First-principles data

PtCoW2 (I4/mmm), (100) surface plane, 9.4 Å thick by GGA-PBEsol => surface energy per unit area 3.37 J m⁻²
Nb2PbBaO6 (P4/mmm) by MACE-MPA-0 (machine-learned potential) => volume 14.2 Å3/atom
Al5Rh4Ru (P4/mmm), (101) surface plane, 5.8 Å thick by HSE => density of states within about 0.2 eV of the Fermi energy 0.351 states/eV per atom
Sn2RhLa (Cmcm), (001) surface plane, 9.2 Å thick by HSE => density of states within about 0.2 eV of the Fermi energy 0.498 states/eV per atom